Calculated properties

With r2SCAN+rVV10, we obtain for MoS2(0001) (P63/mmc) with an AuSn(10-10) (P63/mmc) overlayer a shortest distance across of 2.82 Å and an interface dipole of -0.368 eV.

With r2SCAN+rVV10, we obtain for ZrSe3(001) (P21/m) with an Ag(100) (Fm-3m) overlayer a shortest distance across of 2.62 Å and an interface dipole of -0.680 eV.

Calculations on ZnIn2Te4(100) (I-4) with a HoTe(100) (Fm-3m) overlayer, lattice match 3 with r2SCAN+rVV10 yield a shortest distance across of 3.09 Å and an interface dipole of -1.26 eV.

With r2SCAN+rVV10, we obtain for ZrO2(11-1) (P21/c) with a TaTe4(100) (P4/mcc) overlayer a shortest distance across of 3.13 Å and an interface dipole of -0.505 eV.

Calculations on SrSiO3(10-1) (C2/c) with a MoO2(100) (P42/mnm) overlayer with r2SCAN+rVV10 yield a shortest distance across of 2.01 Å and an interface dipole of 1.81 eV.

Calculations on ZnSe(110) (F-43m) with a Ti2AlC(0001) (P63/mmc) overlayer, lattice match 2 with r2SCAN+rVV10 yield a shortest distance across of 2.49 Å and an interface dipole of 0.672 eV.

With r2SCAN+rVV10, we obtain for ZnP2(001) (P43212) with a Ni(100) (Fm-3m) overlayer a shortest distance across of 2.18 Å and an interface dipole of 0.805 eV.

With r2SCAN+rVV10, we obtain for Ca3SnO(110) (Pm-3m) with a TiAl(101) (P4/mmm) overlayer a shortest distance across of 2.77 Å and an interface dipole of 2.12 eV.

Calculations on Pm-3m TbMg(111) on I4/mcm CsN3(110) with r2SCAN+rVV10 yield a shortest distance across of 2.32 Å and an interface dipole of 3.16 eV.

With r2SCAN+rVV10, we obtain for P63/mmc WB2(0001) on Fm-3m SrTe(100) a shortest distance across of 2.84 Å and an interface dipole of 2.33 eV.

Calculations on CaZrO3(100) (Pnma) with a Zr5Ge3(10-10) (P63/mcm) overlayer with r2SCAN+rVV10 yield a shortest distance across of 2.01 Å and an interface dipole of 0.675 eV.

With r2SCAN+rVV10, we obtain for YVO4(110) (I41/amd) with a HfN(100) (Fm-3m) overlayer a shortest distance across of 2.05 Å and an interface dipole of -2.48 eV.

With r2SCAN+rVV10, we obtain for SiO2(101) (P41212) with a Be(0001) (P63/mmc) overlayer a shortest distance across of 1.64 Å and an interface dipole of -1.39 eV.

Calculations on P-62m Pd2Si(0001) on P63cm GdInO3(11-20) with r2SCAN+rVV10 yield a shortest distance across of 1.68 Å and an interface dipole of 0.904 eV.

With r2SCAN+rVV10, we obtain for P6/mmm TaB2(0001) on R-3m Sr2NI(0001) a shortest distance across of 2.98 Å and an interface dipole of 1.01 eV.

With r2SCAN+rVV10, we obtain for P63/mmc Ti2AlC(0001) on F-43m AlAs(111)A a shortest distance across of 2.65 Å and an interface dipole of 1.18 eV.

Calculations on MgMoN2(10-12) (P63/mmc) with a CuAl2(101) (I4/mcm) overlayer with r2SCAN+rVV10 yield a shortest distance across of 1.83 Å and an interface dipole of 0.306 eV.

Calculations on Pm-3m Pd3Sn(111) on P4/mbm KAlF4(102) with r2SCAN+rVV10 yield a shortest distance across of 2.40 Å and an interface dipole of 0.918 eV.

With r2SCAN+rVV10, we obtain for LuN(100) (Fm-3m) with a LaBi(100) (Fm-3m) overlayer, lattice match 2 a shortest distance across of 2.50 Å and an interface dipole of 0.717 eV.

Calculations on C(110) (Fd-3m) with a CsGeI3(11-20) (R3m) overlayer with r2SCAN+rVV10 yield a shortest distance across of 2.08 Å.

Calculations on Fm-3m YSe(100) on F-43m InSb(100) with r2SCAN+rVV10 yield a shortest distance across of 2.99 Å and an interface dipole of -1.54 eV.

Calculations on MgTe2(100) (Pa-3) with a LaNi2(100) (Fd-3m) overlayer with r2SCAN+rVV10 yield a shortest distance across of 2.50 Å and an interface dipole of -1.31 eV.

Calculations on AlAs(110) (F-43m) with a Cu(110) (Fm-3m) overlayer, lattice match 2 with r2SCAN+rVV10 yield a shortest distance across of 2.28 Å and an interface dipole of -0.272 eV.

Calculations on P42/mnm SnO2(100) on Pn-3m SiC2N4(100), fit 4 with r2SCAN+rVV10 yield a shortest distance across of 1.66 Å.

With r2SCAN+rVV10, we obtain for Cu3AsS4(010) (Pmn21) with a W(111) (Pm-3n) overlayer a shortest distance across of 2.36 Å and an interface dipole of -0.761 eV.

With r2SCAN+rVV10, we obtain for P-6m2 TaN(10-10) on Pnnm OsP2(101) a shortest distance across of 1.80 Å and an interface dipole of 1.23 eV.

Calculations on YOF(0001) (R-3m) with a LuS(100) (Fm-3m) overlayer with r2SCAN+rVV10 yield a shortest distance across of 2.20 Å and an interface dipole of 0.736 eV.

Calculations on InGaO3(0001) (P63/mmc) with a TaB2(10-11) (P6/mmm) overlayer with r2SCAN+rVV10 yield a shortest distance across of 1.44 Å and an interface dipole of -0.178 eV.

With r2SCAN+rVV10, we obtain for Mg2NF(100) (I41/amd) with a HoRh(111) (Pm-3m) overlayer, lattice match 2 a shortest distance across of 2.09 Å and an interface dipole of 1.55 eV.

With r2SCAN+rVV10, we obtain for AgCd2GaS4(100) (Pmn21) with a HfC(100) (Fm-3m) overlayer, lattice match 2 a shortest distance across of 2.11 Å and an interface dipole of -1.17 eV.

Calculations on PtO2(100) (Pnnm) with a NbGa3(001) (I4/mmm) overlayer with r2SCAN+rVV10 yield a shortest distance across of 1.92 Å and an interface dipole of -2.57 eV.

With r2SCAN+rVV10, we obtain for Im-3m V(110) on F-43m HoNiSb(110) a shortest distance across of 2.35 Å and an interface dipole of 1.40 eV.